Computed values

compound	space group	case	functional	maximum atom-resolved spin moment [μB]
(10$\bar{1}$1) PbMn$_2$Cl$_6$ surface	P$\bar{3}$1m, no. 162	12.4 Å thick layer	PBEsol	4.396